Task: estimate the DFT-PBE result for AlGaN4Y2 (Pm, no. 6).
Answer: average of the 4 shortest interatomic distances from the Y site 2.266 Å

Q: What does DFT-r2SCAN give for GaIn4N6Y (Cm, no. 8)?
A: The average of the 4 shortest interatomic distances from the Y site is 2.244 Å.

Q: What does DFT-r2SCAN give for GaInN4Y2 (Pm, no. 6)?
A: The average of the 4 shortest interatomic distances from the Y site is 2.226 Å.

Task: estimate the DFT-PBE result for GaIn2N4Y (Cm, no. 8).
Answer: average of the 4 shortest interatomic distances from the Y site 2.225 Å

Task: estimate the DFT-PBE result for Ga3N4Y (Pc, no. 7).
Answer: average of the 4 shortest interatomic distances from the Y site 2.230 Å

Task: estimate the DFT-PBEsol result for ScGa2Y3N6 (Cm).
Answer: average of the 4 shortest interatomic distances from the Y site 2.244 Å

Q: What does DFT-PBEsol give for Al3N4Y (Cm, no. 8)?
A: The average of the 4 shortest interatomic distances from the Y site is 2.156 Å.

Q: What does DFT-PBE give for GaN2Y (Cm, no. 8)?
A: The average of the 4 shortest interatomic distances from the Y site is 2.277 Å.

Task: estimate the DFT-PBEsol result for Ga5N6Y (Cm, no. 8).
Answer: average of the 4 shortest interatomic distances from the Y site 2.173 Å

Q: What does DFT-PBE give for GaY2BN4 (Cm)?
A: The average of the 4 shortest interatomic distances from the Y site is 2.274 Å.

Task: estimate the DFT-PBEsol result for YGaAl2N4 (Pm).
Answer: average of the 4 shortest interatomic distances from the Y site 2.185 Å

Q: What does DFT-PBEsol give for AlN2Y (C2/m, no. 12)?
A: The average of the 4 shortest interatomic distances from the Y site is 2.277 Å.

Task: estimate the DFT-r2SCAN result for Al3BN6Y2 (Cm, no. 8).
Answer: average of the 4 shortest interatomic distances from the Y site 2.246 Å

Task: estimate the DFT-PBEsol result for YGaBN3 (Cm).
Answer: average of the 4 shortest interatomic distances from the Y site 2.239 Å

Q: What does DFT-PBEsol give for AlInN3Y (P21, no. 4)?
A: The average of the 4 shortest interatomic distances from the Y site is 2.268 Å.